When the TiRuSi(010) surface in Pnma (film thickness 5.9 Å) is calculated with GGA-PBEsol, the density of states within about 0.2 eV of the Fermi level is 0.754 states/eV per atom.

When vacancy-ordered double perovskite Rb₂TiBr₆ is calculated with PET-OMat-S+D3(BJ) (machine-learned potential), the longitudinal speed of sound in a polycrystal is 2.433 km/s, the transverse speed of sound in a polycrystal is 1.348 km/s and the elastic Debye temperature is 141.1 K.

We ran r²SCAN on neutral N_C (next to 5 Hf and 1 Ta) in Hf₄TaC₃N₂ in Cm (30-atom simulation cell) and found that its mean outward shift of the defect site's first shell of neighbours is 0.018 Å and its largest shift of a host atom is 0.054 Å.

We ran HSE on the NpCl₃(0001) surface in P6₃/m (film thickness 10.5 Å) and found that its magnetic moment is 1.00 μB per atom.